First-principles data

formula, case, theory, remark, result
wurtzite CdSe (P63mc) with Cl on 6.25% of the Se sites (1.1×10²¹ cm⁻³), "periodic array of neutral dopants, at the undoped r2SCAN+rVV10 lattice, no spin-orbit coupling", TASK on r2SCAN geometries, not checked against measurements, "dopant scattering potential for electrons (rms matrix element times cell volume, between states 0.45 Å⁻¹ apart and 0.98 eV from the band edge) 67 eV Å³"
clean W(110), "etch step CH3F(g) → CH3 (on 3 W) + F (on 1 W) (CH3F breaking its C-F bond), surface area of 1.13 nm² per cell", r2SCAN+rVV10, not checked against measurements, activation barrier (from the adsorbed state) 0.82 eV; transition-state energy (relative to the separated reactants) 0.35 eV; reverse barrier 3.25 eV; overall barrier (largest rise from any state to a later one) 0.82 eV